Simulation summary

When CuFr5O2Te [P4/mmm, #123] (-3% (110) biaxial strain, out-of-plane dimension fixed) is calculated with HISS, the calculated band gap is 2.01 eV.
When Al3As2GaP2 [P3m1, #156] is calculated with HSE, the calculated smallest direct gap is 2.244 eV.
When AlGa4In2P7 [Imm2, #44] (-2% strain applied along the [100] axis) is calculated with HSE, the calculated band gap is 2.05 eV.
When ordered BaS0.25Se0.75 [Cmmm, #65] is calculated with r²SCAN, the lattice constant a is 9.324 Å, the lattice constant b is 13.18 Å, the lattice constant c is 4.661 Å, the density is 4.743 g/cm³ and the mean distance to the nearest neighbour is 3.278 Å.